Simulation summary

| Compound | Symmetry | Theory | Result |
|---|---|---|---|
| orthorhombic NpTeCl | No. 59 | r²SCAN+rVV10 shifted to the HSE06 gap | n(0) 2.40; clamped-ion dielectric permittivity ε(∞) 5.75; n at 589 nm 2.75; double refraction at long wavelengths 0.410; birefringence (λ = 589 nm) 0.634; threshold energy for direct absorption of 1 per micrometer 2.17 eV |
| triclinic C15H14F2N2Si | No. 2 | r²SCAN+rVV10 shifted to the HSE06 gap | n(0) 1.90; clamped-ion dielectric permittivity ε(∞) 3.59; n at 589 nm 2.07; double refraction at long wavelengths 0.619; birefringence (λ = 589 nm) 0.948; threshold energy for direct absorption of 1 per micrometer 2.69 eV |
| rhombohedral Cs4CdP2 | No. 166 | r²SCAN+rVV10 shifted to the HSE06 gap | n(0) 2.30; clamped-ion dielectric permittivity ε(∞) 5.30; n at 589 nm 2.83; double refraction at long wavelengths 0.356; birefringence (λ = 589 nm) 0.627; threshold energy for direct absorption of 1 per micrometer 2.16 eV |
| monoclinic BiNbO4 | No. 15 | r²SCAN shifted to the HSE06 gap | n(0) 2.27; clamped-ion dielectric permittivity ε(∞) 5.17; n at 589 nm 2.37; double refraction at long wavelengths 0.367; birefringence (λ = 589 nm) 0.417; Abbe number V_d 17 |